At the r²SCAN+rVV10 level, the etch step (*O)3SiF + CF3(g) → (*O)2SiF(CF3) + *O• (CF3• breaking the Si-O back bond, from the Si side) on (101) surface of α-cristobalite SiO2 with 4.9 fluorine atoms per square nanometer (simulation box with 1.63 nm² in-plane area) shows an interatomic distance between the newly bonded Si and C atoms in the product of 1.90 Å.